Calculated properties

With PW91, we obtain for the (101) surface of KFe2As2 (I4/mmm) (3.6 Å film) a calculated band gap of 0.00 eV. Experiment gives bulk KFe2As2 (I4/mmm) a band gap of 0 eV (a metal, no gap).

Calculations on SiGe2S6 (No. 5) with PBE0 yield a calculated band gap of 3.44 eV.

With PBE, we obtain for a two-dimensional (2D) nanosheet of Sn3Te2Se4 a calculated band gap of 0.00 eV.

Calculations on a two-dimensional (2D) nanosheet of NbWSn2S8 (No. 8) (2L) with optB86b-vdW yield a calculated band gap of 0.00 eV.